| Crystal | Symmetry | Theory | Heat of formation [eV atom⁻¹] |
|---|---|---|---|
| RbNa₂BN₂ | I4/mmm | GGA-PBEsol | -0.54 |
| Sr₂Cu | I4/mmm | r²SCAN | 0.06 |
| Cs₂AgTlCl₂F₄ | I4/mmm | r²SCAN+SOC | -1.98 |
| Al₄N₂PAs | Cm | optPBE-vdW | -0.70 |
| IrPtAg₂Cu₆ | Pm | HSE06 | 0.04 |
| Cd₄SeSPo₂ | I4̄ | r²SCAN | -0.56 |
| Mg₃CdSe₂Te₂ | R3m | r²SCAN | -1.08 |
| Ru₂Co₂PtNi | P4/mmm | r²SCAN | 0.14 |